When the band of the bend of OH bonded to Si (mixed with the Si-O stretch of OH bonded to Si; motion of the slab's own bonds; the higher in wavenumber of 2 such; 3 modes per cell) at the reacting site before the step O-SiMe3* + Si2Cl6 → O-Si(SiCl3)Cl2* + SiMe3Cl (earlier: SiMe3(NMe2) binds at O-H and loses NMe2 as HNMe2; SiCl3 = trichlorosilyl) on hydroxylated α-cristobalite SiO2(101) (single silanols, 4.9 OH/nm²) (slab model with a cell area of 1.6 nm²) is calculated with r2SCAN+rVV10 (remark: not checked against measurements), the IR intensity per cell with the field normal to the surface is 21 km/mol.